{"formula": "ZrBrCl", "sg": "P2_1/m", "xc": "r²SCAN+D3(BJ)", "hole mass (harmonic mean over directions) [m_e]": 0.898}
{"formula": "Zr4RuRh3", "sg": "Amm2", "xc": "PET-OMAD-S (machine-learned potential)", "bulk modulus [GPa]": 168}
{"formula": "V5Ir", "sg": "Cmmm", "case": "(100) surface, 4.3 Å film", "xc": "r2SCAN meta-GGA", "surface energy [J/m²]": 2.93}
{"formula": "In5GaTeSe5", "sg": "Cm", "case": "sheet, 2 layers", "xc": "DFT-LDA", "theoretical band gap [eV]": 0.82}